Simulation summary

disordered RuO2 layer on Ru(0001), with 3.8 OH per nm² (a model of ruthenium's native oxide), full inhibitor layer of butylphosphonic acid (bound by BuPO3H2 + OH* → PC4H10O3* + H2O), 1.57 nm² cell, 3.8 molecules per nm²; r2SCAN+rVV10 (remark: this method missed its lab check on layers' densities and losses; one patch of a glass that a learned potential made; sensitive to the site); mean energy of reaction per molecule: -1.15 eV
bare Cu(111) surface, full inhibitor layer of dichlorodimethylsilane (bound by SiMe2Cl2 → SiC2H6Cl* + Cl*), 1.48 nm² supercell, coverage of 2.0 molecules/nm²; rev-vdW-DF2//r2SCAN+rVV10 (remark: r2SCAN+rVV10 missed its lab check on layers' densities and losses; this layer may not form); mean energy of reaction per molecule: -0.87 eV
bare TiN(100), full inhibitor layer of p-toluidine (bound by toluidine → C7H8N* + ½ H2), 1.78 nm² cell, 5.6 molecules per nm²; optB88-vdW//r2SCAN+rVV10 (remark: r2SCAN+rVV10 missed its lab check on layers' densities and losses); mean energy of reaction per molecule: -1.20 eV
bare W(110) surface, full inhibitor layer of (dimethylamino)dimethyl(3,3,3-trifluoropropyl)silane (bound by SiMe2(C2H4CF3)(NMe2) → SiC6H13NF3* + CH3*), 1.48 nm² supercell, coverage of 1.3 molecules/nm²; r2SCAN+rVV10 (remark: this method missed its lab check on layers' densities and losses; this form may be reached only by further steps); mean energy of reaction per molecule: -2.88 eV
hydroxylated monoclinic HfO2(-111) surface with 2.3 terminal and 2.3 bridging OH groups per nm², full inhibitor layer of aniline (bound by aniline + OH* → C6H6N* + H2O), 1.31 nm² supercell, coverage of 4.6 molecules/nm²; optB88-vdW//r2SCAN+rVV10 (remark: r2SCAN+rVV10 missed its lab check on layers' densities and losses; the full layer is unfavourable at 200 °C and 100 Pa); mean energy of reaction per molecule: 0.16 eV
clean c-TaN(100), distorted, full inhibitor layer of bis(dimethylamino)dimethylsilane (bound by SiMe2(NMe2)2 → SiC4H12N* + C2H6N*), 1.54 nm² supercell, coverage of 1.3 molecules/nm²; r2SCAN+rVV10 (remark: this method missed its lab check on layers' densities and losses; its electronic state is in doubt); mean energy of reaction per molecule: -2.61 eV
bare Mo(110) surface, full inhibitor layer of benzenethiol (bound by PhSH → C6H5S* + ½ H2), 1.54 nm² supercell, coverage of 2.0 molecules/nm²; optB88-vdW//r2SCAN+rVV10 (remark: r2SCAN+rVV10 missed its lab check on layers' densities and losses); mean energy of reaction per molecule: -4.24 eV
bare Ru(10-10) surface, full inhibitor layer of butanethiol (bound by BuSH → C4H9S* + ½ H2), 0.92 nm² supercell, coverage of 6.5 molecules/nm²; optB88-vdW//r2SCAN+rVV10 (remark: r2SCAN+rVV10 missed its lab check on layers' densities and losses; its electronic state is in doubt); mean energy of reaction per molecule: -2.09 eV
bare Rh(111), full inhibitor layer of aniline (bound by aniline → C6H6N* + ½ H2), 0.99 nm² cell, 3.0 molecules per nm²; rev-vdW-DF2//r2SCAN+rVV10 (remark: r2SCAN+rVV10 missed its lab check on layers' densities and losses; its electronic state is in doubt); mean energy of reaction per molecule: -1.25 eV
bare Ta(110), full inhibitor layer of butanethiol (bound by BuSH → C4H9S* + ½ H2), 1.23 nm² cell, 5.7 molecules per nm²; RPBE//r2SCAN+rVV10 (remark: r2SCAN+rVV10 missed its lab check on layers' densities and losses); mean energy of reaction per molecule: -1.36 eV